r²SCAN run on dinickel silicide (space group Pnma, No. 62), dissolved Ti, element-rich limits at μi = μi(pure element) or where a vacancy formation energy reaches zero, other compounds neglected (remark: this method missed its lab check) finished: equilibrium Ea for Ni-vacancy-assisted diffusion from the ground-state site, Ni-rich = 3.90 eV, activation energy for Ni-vacancy-mediated diffusion at equilibrium under Si-rich conditions, referenced to the most stable site = 1.79 eV
optB86b-vdW on r2SCAN geometries run on trinickel silicide (space group Pm-3m, No. 221), dissolved K, element-rich limits at μi = μi(pure element) or where a vacancy formation energy reaches zero, other compounds neglected (remark: the same calculation in r2SCAN missed its lab check; this route is in doubt) finished: equilibrium Ea for Ni-vacancy-assisted diffusion from the ground-state site, Ni-rich = 3.77 eV, activation energy for Ni-vacancy-mediated diffusion at equilibrium under Si-rich conditions, referenced to the most stable site = 1.40 eV